First-principles data

We ran HSE06 hybrid DFT on a defect pair of a substitutional Mg impurity and a substitutional N impurity in diamond (carbon) (charge 0, spin 1/2, about Cs symmetry, nucleus: C with 4 C at 1.52 to 1.55 Å, 2.3 Å from the atom with the most spin, mean of 2 alike) and found that its ¹³C hyperfine tensor eigenvalue with the smallest absolute value is 24.6 MHz, its intermediate-magnitude principal value of the ¹³C hyperfine tensor is 24.9 MHz, its largest-magnitude principal value of the ¹³C hyperfine tensor is 41.2 MHz and its core-polarization contribution to the ¹³C isotropic hyperfine coupling constant is -5.14 MHz.
When the Σ7(321)[-111] symmetric tilt GB of CsCl-type RuAl with Co replacing Al (number of solute atoms per unit GB area = 3.0 nm⁻²) is calculated with DFT (PBEsol), the μ(Co solute) is 1.34 μB.
When Al(CH3)3 adsorbed on Al-terminated γ-TiAl(110) precovered with 17.5 F per nm² (surface cell area 1.37 nm²) is calculated with RPBE//rev-vdW-DF2 (remark: the same calculation in rev-vdW-DF2 missed its lab check on clean surfaces; the surface itself rearranges; an adsorbed state may be short-lived; the layer has a lower arrangement that the search missed; the search may have missed a lower arrangement of the layer; may include a further rebuilding of the surface), the adsorption energy, with more negative values meaning stronger binding is -0.30 eV.
When GeH4 on Si(111) terminated by one CH3 group per surface Si atom (undissociated, 0.87 molecules/nm²) is calculated with RPBE-D3//r2SCAN+rVV10 (remark: not checked against measurements), the E_ad (negative values indicate attraction to the surface) is -0.15 eV.
We ran rev-vdW-DF2 with spin-orbit coupling on single-layer HfSe2 stacked on polar single-layer Al2Se3 with the α-In2Se3 structure ((1×1)/(1×1) cell, lattice mismatch taken up by the polar layer, its dipole and fourfold-coordinated side facing HfSe2) (remark: not checked against measurements; rough, as the gap is nearly or fully closed) and found that its ΔE_v (HfSe2 edge minus polar-layer edge) is -0.343 eV, its E_v of HfSe2 (vacuum level below the polar layer set to zero) is -6.827 eV, its energy of the HfSe2 conduction band minimum minus that of the polar layer is -1.601 eV and its vacuum-aligned CBM of HfSe2 (vacuum reference below the polar layer) is -6.522 eV.
When a Hf atom (bonded to 6 O at 1.96 to 2.26 Å; 3.0 Å from the defect's centre; 3.0 Å into the amorphous HfO2 from the interface) at an O vacancy with added 2 H (charge +4; 1.8 Å into the amorphous HfO2 from the interface) in a stack of amorphous HfO2 film on amorphous InGaZn4O7 is calculated with PBEsol ΔSCF on HSE06 geometries (remark: atoms' shifts narrowly missed their lab check; one small model of the interface; includes a wider rearrangement of the stack; the passivant doesn't stay bonded at the defect; the frozen core made Hf's shifts 21% too large in test molecules), the ΔE_B(Hf 4f) referenced to the average line position inside the a-HfO2 layer without the defect is 0.66 eV, the Hf 4f ΔBE (initial-state part, ref. mean BE inside a-HfO2 without the defect) is 0.64 eV and the Hf 4f CLS, screening part (ref. mean line inside defect-free a-HfO2) is 0.02 eV.
We ran binary-encounter-Bethe (BEB) theory on G0W0 levels//ωB97X-D3(BJ) on gaseous TeMe(OtBu) (name: (tert-butoxo)(methyl)tellurium) (remark: not checked against measurements) and found that its total electron-impact ionization cross section at 50 eV is 21.4 Å², its total electron-impact ionization cross section at 70 eV is 22.3 Å², its total electron-impact ionization cross section at 100 eV is 21.4 Å², its total electron-impact ionization cross section at 200 eV is 16.6 Å², its total electron-impact ionization cross section at 500 eV is 9.60 Å² and its total electron-impact ionization cross section at 1000 eV is 5.78 Å².
When a Si dangling bond (backed by three Si, a centre of the Pb family) near the interface of SiO2/Si0.75Ge0.25(110) strained to Si (0.9 Å into the Si0.75Ge0.25 from interface 1, total charge 0, reaction: Si• + H2S → Si-SH + H) is calculated with LC-ωPBE (remark: one path at one site in one model; the bonds that change differ from those named; the released atom ends up bonded, not free; the products have a lower arrangement; not checked against measurements), the final-state energy on the reaction path, measured from the unreacted neutral dangling bond and isolated H2S is 0.64 eV.
We ran HSE06 on r2SCAN geometries on cubic BN (F-43m) doped with Si on 6.25% of the B sites (5.3×10²¹ cm⁻³) (neutral dopants on a regular lattice, r2SCAN cell of the dopant-free crystal, SOC off) (remark: not checked against measurements; the Fermi level is uncertain) and found that its electron Fermi energy referenced to the conduction band edge is 1.260 eV.
We ran binary-encounter-Bethe (BEB) theory on G0W0 levels//ωB97X-D3(BJ) on gaseous ZnH(OH) (name: hydrido(hydroxo)zinc) (remark: not checked against measurements) and found that its total electron-impact ionization cross section at 100 eV is 5.51 Å², its total electron-impact ionization cross section at 200 eV is 4.98 Å², its total electron-impact ionization cross section at 500 eV is 3.40 Å² and its total electron-impact ionization cross section at 1000 eV is 2.23 Å².
When additional H atom adsorbed on the Si-terminated (111) surface of NiSi2 carrying 7.8 preadsorbed H per nm² (surface cell area 1.15 nm²) is calculated with RPBE//rev-vdW-DF2 (remark: the same calculation in rev-vdW-DF2 missed its lab check on clean surfaces), the formation energy referenced to gas-phase H2 is 0.20 eV and the ΔE_ads relative to the clean surface (positive = weaker adsorption) is 0.42 eV.
We ran LAK on r2SCAN geometries on a Zn atom (bonded to 4 O at 1.92 to 2.13 Å) in a-GaZnO (Ga:Zn = 1:1) (defect-free quenched configuration #6) (remark: such values missed their lab check; a learned potential made the glass) and found that its C_Q(⁶⁷Zn) is 32.3 MHz.
We ran PBE0-D3(BJ)//ωB97X-D3(BJ) on the reactant complex of the gas-phase protolysis Ta((CH3)3CN)(N(CH3)2)3 + HCOOH → Ta((CH3)3CN)(N(CH3)2)2(HCOO) + HN(CH3)2 (singlet) (remark: not checked against measurements) and found that its enthalpy relative to the separated reactants at 298 K is -47.7 kJ/mol.
When K on Y's site in YAl3N4 [Cm] (an ordered alloy) is calculated with r2SCAN meta-GGA (remark: the spin is unsure), the number of singly occupied orbitals in the +4 charge state is 0.0, the number of singly occupied orbitals in the +3 charge state is 1, the number of singly occupied orbitals in the +2 charge state is 0.0, the number of singly occupied orbitals in the +1 charge state is 1, the number of singly occupied orbitals in the 0 charge state is 2 and the number of singly occupied orbitals in the -1 charge state is 1.
When the reaction O-AlMe2* + H2O2 → O-AlMe(OOH)* + CH4 (co-reactant's ligand exchange; following O-H* + AlMe3 → O-AlMe2* + CH4; the grafted Al is bonded to one O and one OH of the surface) on α-cristobalite SiO2(101) surface with 4.9 single silanol groups/nm² (1.63 nm² supercell) is calculated with HSE06-D3(BJ)//r2SCAN+rVV10 with a CCSD(T) cluster correction (remark: not checked against measurements; includes a rearrangement after desorption), the desorption energy of the gaseous byproduct is -0.21 eV.
We ran PBEsol ΔSCF on r2SCAN+rVV10 geometries on a surface Ga atom (bonded to 4 O, and to 2 O of the adsorbate; 1.9 Å below the adsorbate-free surface's top heavy atom) beside the adsorbed product of the step OH* + AcOH → OAc* + H2O on β-phase Ga2O3 (010) facet with a hydroxyl layer of 5.8 terminally bound and 5.8 bridge-bonded OH per nm² (0.73 nm⁻² coverage) (remark: its lab check passed, but had no case like this; the product may have lower forms) and found that its Ga 2p3/2 chemical shift referenced to the substrate's own Ga 2p3/2 line is 0.06 eV.
We ran ωB97X-D3(BJ) on the gas-phase oxidative addition Ru(Me-amd)2(CO) + Si2H6 → Ru(Me-amd)2(SiH3)2(CO) (Me-amd: N,N'-dimethylacetamidinate) and found that its activation entropy at 298 K and 1 bar relative to the separated reactants on the singlet surface is -189.0 J/(mol K) and its ZPE contribution to ΔH‡ relative to the separated reactants on the singlet surface is 9.1 kJ/mol.
We ran LAK on r2SCAN geometries on an In atom (neighbours O at 2.16, 2.17, 2.18, 2.20, 2.22 and 2.28 Å; nearest metal Ga at 3.24 Å; 5.4 Å from the defect) at an O vacancy holding one H (charge 0; as H on metal; the missing O was bonded to 2 In and 2 Ga; nearest metals Ga at 2.0 Å, Ga at 2.0 Å, In at 2.5 Å, In at 2.5 Å and In at 3.5 Å) in amorphous indium gallium zinc oxide with an atomic ratio of In:Ga:Zn = 2:3:1 (remark: not checked against measurements; a learned potential made the glass; the isotropic part lacks core polarization; this form is never the stable one in HSE06) and found that its A_iso(¹¹⁵In) is 87.0 MHz, its A_min(¹¹⁵In) (hyperfine principal value of smallest magnitude) is 84.0 MHz, its second-strongest principal hyperfine coupling to the indium-115 nucleus is 84.0 MHz and its principal value of A(¹¹⁵In) with the largest magnitude is 94.0 MHz.
We ran r2SCAN meta-GGA on an O atom (bonded to 4 In; 3.24 Å from the defect) at interstitial H (charge -1; as H on metal; nearest metals In at 1.8 Å, Zn at 2.1 Å, Ga at 2.7 Å, Zn at 3.1 Å and Ga at 3.5 Å) in amorphous In-Ga-Zn oxide (In:Ga:Zn = 3:2:1) (remark: not checked against measurements; a learned potential made the glass; usually not the lowest form at this charge; without the cell's charged background, about 0.2 eV higher per unit of positive charge; with the core hole its sign may differ) and found that its O 1s binding energy shift in the initial-state approximation, relative to the O mean in the pristine film is -0.20 eV and its initial-state chemical shift of the O 1s XPS binding energy from the same atom's defect-free value is -0.12 eV.
We ran r2SCAN meta-GGA on a defect pair of substitutional Al on the Si site and a missing N atom in β-silicon nitride [P63/m, No. 176] (N site surrounded by 3 Si atoms averaging 1.74 Å away, m_tot(q = -1) = 1 μB, m_tot(q = -2) = 0 μB) (remark: the pair isn't bound at some charges) and found that its configuration coordinate displacement ΔQ for the -1/-2 transition is 1.48 amu^½ Å and its largest single-atom relaxation between charge states -1 and -2 is 0.18 Å.
When the recoil ejection of Cu from the surface of initially clean Cu(111) with 9.1 H atoms added per nm² (kick along the outward normal to Cu, 9 Cu-Cu and 2 Cu-H bonds to the surface, 0.93 Å below the highest atom, 0.66 nm² cell at 0 K) is calculated with r2SCAN+rVV10 on r2SCAN geometries (remark: the same calculation in r2SCAN missed its lab check on differences between elements' cohesive energies), the frozen-geometry removal energy E_rem of neutral Cu is 5.25 eV.
When a defect pair of substitutional Ag on the Zn site and substitutional N on the O site in wurtzite zinc oxide (charge +1, spin 1/2, about Cs symmetry, nucleus: O with 1 N at 1.27 Å and 2 Zn at 2.10 Å, 1.27 Å from the atom with the most spin) is calculated with DD-PBE0 on HSE06 geometries (remark: this charge is never the stable one; the ground state is unsure), the ¹⁷O hyperfine coupling (A_xx + A_yy + A_zz)/3 is -36.4 MHz, the A_dip(¹⁷O) (A∥ = A_iso + 2A_dip) is 35.5 MHz, the ¹⁷O C_Q is -8.52 MHz and the N↑ − N↓ in the atom's Voronoi cell is 0.367 electrons.
We ran optB88-vdW//rev-vdW-DF2 on SiCl4(ads) → SiCl3(ads) + Cl(ads) on Si-terminated PtSi(011), axes b < a < c, at an Pt precoverage of 17.7 nm⁻² (surface cell area 1.58 nm²) (remark: the same calculation in rev-vdW-DF2 missed its lab check on clean surfaces' barriers; the saddle is mainly another motion than the bond's breaking) and found that its barrier height from the adsorbed reactant to the transition state is 0.26 eV and its apparent activation energy relative to the gas-phase reactant is -0.48 eV.
When gaseous Ta(SiH3)(CO)4 is calculated with ωB97M-V//ωB97X-D3(BJ), the singlet–triplet splitting E(T) − E(S) is 28.2 kJ/mol.
We ran r2SCAN+rVV10 on HCl/hexagonal La2O3(0001) at 1.7 HCl nm⁻², from the clean surface (1.20 nm² surface cell) and found that its valence-band maximum (VBM) of the upper half-slab on the absolute vacuum scale is -5.98 eV and its E_LUMO − E_vac for the upper half of the slab is -1.82 eV.
When a defect pair of substitutional Si on the In site and a H interstitial in CuAu-I ordered InGaAs2 (In and Ga in alternate (001) planes (the real alloy is mostly random), charge 0, Cs symmetry, local vibrational mode: the 3rd highest of 5, a bend or wag of H across its bond to Si) is calculated with r2SCAN meta-GGA, the kinetic energy distribution (KED) fraction for the H atom in the defect is 0.98 and the inclination to the c axis of the motion of the hydrogen atom in the defect is 90 degrees.
We ran PBEsol on HSE06 geometries on In on Sn's site next to Nb on Sn's site in rutile SnO2 [P42/mnm] (charge +1, spin 1/2, about Cs symmetry, nucleus: Sn with 6 O at 2.05 to 2.08 Å, 4.77 Å from the atom with the most spin, mean of 2 alike) and found that its N↑ − N↓ in the atom's Voronoi cell is -0.001 electrons.
When the gas-phase protolysis Rh(CH2CHCH2)3 + CH3C(O)OH → Rh(CH2CHCH2)2(CH3C(O)O) + CH3CHCH2 is calculated with r2SCAN-D4//ωB97X-D3(BJ) (remark: the same calculation in ωB97M-V missed its lab check on activation energies; part of the path wasn't followed, so the barrier may be higher), the enthalpy of activation at 298 K (singlet pathway, from separated reactants) is 40.5 kJ/mol.
We ran LAK with a full core hole on r2SCAN geometries on the O atom (of those within 4 Å) whose 1s level changes most at an O vacancy (charge 0) in a-InGaZnO4 obtained at a quenching rate of 3 K ps⁻¹ (remark: such values missed their lab check; a learned potential made the glass; some sites may ionize in a larger cell; some sites include a lasting rearrangement of the glass) and found that its photon energy at which the O K-edge absorption cross-section rises to 0.25 Mb (mean of the 6 sites where the absorber is bonded to 1 In, 1 Ga and 1 Zn, 1 eV broadening, calibrated on the experimental ZnO peak) is 531.60 eV, its O K-edge XAS centroid (528–548 eV, 1 eV broadening, calibrated to the measured ZnO peak, averaged over 31 sites) is 538.52 eV, its lowest O K-edge XAS centroid among 31 sites (528–548 eV window, 1 eV broadening, aligned to the experimental peak of ZnO) is 537.94 eV, its O K-edge absorption centroid (528–548 eV, 1 eV broadening, calibrated to the measured ZnO peak, maximum over 31 sites) is 539.07 eV and its site-to-site variation (1σ) in the O K-edge XAS centroid energy across 31 sites is 0.28 eV.
When an O atom (bonded to 1 In and 3 Zn; 3.37 Å from the defect) at an O vacancy holding one H (charge -1; as H on metal; the missing O was bonded to 1 Ga and 3 Zn; nearest metals Ga at 1.8 Å, Zn at 2.0 Å, Zn at 2.0 Å, Zn at 2.6 Å and In at 3.3 Å) in amorphous indium gallium zinc oxide with an atomic ratio of In:Ga:Zn = 1:3:6 is calculated with LAK on r2SCAN geometries (remark: such values missed their lab check; a learned potential made the glass; it may ionize in a larger cell; metals trap two of the electrons, and in HSE06 such forms are almost never as stable as charge +1; the sign means little, as η is near 1), the ¹⁷O C_Q is 1.36 MHz.
When a Cl atom (bonded to Al, and to Hf of the surface; one of 2 alike) of intact adsorbed AlCl3 on bare monoclinic HfO2(-111) (coverage 0.76 per nm²) is calculated with r2SCAN on r2SCAN+rVV10 geometries, the Cl Bader charge (ground state) is -0.77 e, the net Bader charge of the core-ionized chlorine atom, core-hole charge included is 0.00 e and the extra electrons in the adsorbate's Bader volumes with the core hole relative to the ground state (overestimate of charge transfer) is 0.16.
When an O atom (neighbours Ga at 1.85 Å (which has 4 O), Ga at 1.91 Å (3 O), Zn at 1.94 Å (4 O); 3.21 Å from the defect) at an O vacancy (charge 0; the missing O was bonded to 3 Ga; nearest metals Ga at 1.4 Å, Ga at 1.7 Å, Ga at 2.4 Å, Zn at 3.4 Å and Zn at 3.7 Å) in a-GaZnO (Ga:Zn = 1:2) (convolved with a 1 eV broadening function, energies calibrated on the observed peak of ZnO) is calculated with r2SCAN with a full core hole (remark: not checked against measurements; a learned potential made the glass; includes a lasting rearrangement of the glass), the maximum cross-section σ_max of the 1st of 2 O K-edge absorption peaks is 1.04 Mb and the O K-edge XANES peak height (absolute cross section, 2nd of 2 peaks) is 1.05 Mb.